Compound	Symmetry	System	Theory	Remark	Result
aminated m-HfO2(001) (bridging NH2: 3.8 nm⁻², bridging OH: 3.8 nm⁻²)	-	band of the O-H stretch of hydrogen-bonded OH bonded to two Hf (the higher in wavenumber of 2 such; one mode per cell) at the reacting site after the step N-H* + HfCl4 → N-HfCl3* + HCl, computational cell 1.1 nm² in area	GGA-PBEsol	the product may have lower forms	average length of the bonds undergoing the stretching vibration 1.030 Å
outward F diffusion at Nb(110)	-	θ_F = 1.6 nm⁻², IS: lowest subsurface minimum at depth ≤ 2.15 Å, FS: lowest on-surface minimum	r²SCAN+rVV10 + harmonic transition-state theory on rescaled rev-vdW-DF2 geometries and vibrations	not checked against measurements	rate constant at 200 °C expressed as log₁₀(k/s⁻¹) 9.1; rate constant at 300 °C expressed as log₁₀(k/s⁻¹) 9.7; rate constant at 400 °C expressed as log₁₀(k/s⁻¹) 10.1
beta-Ga2O3	C2/m	Bi_Ga, on Ga bonded to 6 O at 2.00 Å on average, magnetization 1 μB per cell at charge +1 and 0 μB per cell at charge 0	HSE	the host also self-traps holes; such barriers missed their lab check, and real ones can be far lower	classical hole capture barrier at charge 0 from the configuration coordinate diagram 0.41 eV; non-radiative hole-capture barrier by Marcus theory, starting from charge state 0 0.32 eV
clean (110) surface of molybdenum	-	band of the rock of CH3 bonded to three Mo (mixed with the Mo-C stretch of CH3 bonded to three Mo; the lower in wavenumber of 2 such; one mode per cell) at the reacting site after the step InMe3 → InMe2* + Me*, computational cell 1.1 nm² in area	r²SCAN+rVV10	such values missed their lab check in r2SCAN+rVV10; the product may have lower forms	vibrational frequency in the harmonic approximation 436 cm⁻¹
C interstitial near the nitrided SiO2/4H-SiC interface on the polar (0001) and (000-1) faces	-	5.4 Å into the 4H-SiC from interface 2, the C face, (000-1), of 4H-SiC against nitrided SiO2, bonded to 1 C + 2 Si at charge +2, bonded to 4 Si at charge -2	HSE	one site in one model; this method missed its lab check	effective U for charge state +1 0.75 eV; effective U for charge state 0 1.21 eV
aqueous conversion of [Ge(C4H5O5)(OH)3] (tetrahedral, singlet, ligand bound by 1 alcohol O, protonated at carboxyl O ×2) to [Ge(C4H4O5)(OH)2(H2O)] (trigonal bipyramidal, singlet, ligand bound by 1 alcohol O and 1 carboxyl O, protonated at carboxyl O)	-	balanced by liquid water; ligand, in any protonation state: L-malate	ωB97M-V/SMD//B3LYP-D4 with no outer waters	not checked against measurements	standard Gibbs energy change at 25 °C -6.5 kJ/mol
amorphous indium gallium zinc oxide with an atomic ratio of In:Ga:Zn = 3:2:1	-	In atom (bonded to 6 O; to 5 O without the defect; 3.41 Å from the defect) at an O vacancy holding one H (charge -1; as H on metal; the missing O was bonded to 1 In and 2 Ga; nearest metals Ga at 1.8 Å, In at 2.4 Å, Ga at 2.8 Å, In at 3.4 Å and Ga at 3.5 Å)	r²SCAN	such values missed their lab check, which had only other elements; a learned potential made the glass; it may ionize in a larger cell; metals trap two of the electrons, and in HSE06 such forms are almost never as stable as charge +1	¹¹⁵In NMR quadrupolar coupling parameter C_Q -239 MHz; electric-field-gradient (EFG) asymmetry η 0.46
pristine CoSi2(111) terminated by a complete Si–Co–Si triple layer	-	O atom (in O3Ru; bonded to Ru, and to Si of the surface; O-Ru 2.10 Å, O-surface Si 1.58 Å) of reacted RuO4 (split into O3Ru (on Co and Si) and O (on Co and Si)), 0.91 nm⁻² coverage	r²SCAN on r²SCAN+rVV10 geometries	other products may be lower	Bader atomic charge q(O) in the electronic ground state -1.34 e; Bader charge on O in the core-hole state, including the charge of the hole -0.85 e; change in adsorbate Bader electron population from the ground state to the core-hole state (overestimates electron transfer) 0.70
cubic Au	Fm-3m	freestanding 1.19 nm thick membrane with (111) surface orientation, made, slab of 5 atomic layers, ordered N adlayer (6.8 atoms/nm²) on the top surface, 300 K, transport along [10-1]	PBEsol + non-self-consistent spin-orbit coupling on rescaled r²SCAN geometries	not checked against measurements	width-normalised Sharvin conductance G_Sh/W 8.04 G₀/nm; ballistic conductance normalised to cross-sectional area 0.528 ×10¹⁵ S/m²; bulk-normalized ballistic conductance per area 0.577; σ/σ_bulk in the constant relaxation time approximation with τ = τ_bulk 0.396; ballistic conductance relative to the clean film along the same crystal direction 0.558
Si30C10O55H30 supercell representing OSG (SiCOH) with 1 terminal methyl per 3 Si	-	reaction Si-CH3 + CH3OH → Si-OCH3 + CH4 of one molecule with one Si-CH3 bond, site selected for a low-lying product state, Si–C distance 1.83 Å, first shell of 3 O and 1 C for the attacked Si, 3 H and 1 Si for the leaving C, Si–C–neighbor angles 110°, 111°, 112°	r²SCAN+rVV10	this method missed its lab check on reaction energies; the glass is a bond-switching model	reaction energy E_rxn (w.r.t. the isolated molecule and bare glass, by-product outgassed, negative if downhill) -1.41 eV
adsorbate-free W(110)	-	reaction OH* → O* + H* (ligand's decomposition on a metal; following H2O → OH* + H), slab model with a 1.13 nm² lateral cell	r²SCAN+rVV10	-	R(O-H) in the transition-state geometry, bond broken 1.12 Å; lower bound on the imaginary frequency of the transition state 849 cm⁻¹
ordered In0.25Al0.75As	P-43m	indium-site erbium, alloy with ordered site occupancies	r²SCAN with HSE06 band edges	-	only thermodynamically stable charge state 0.00 e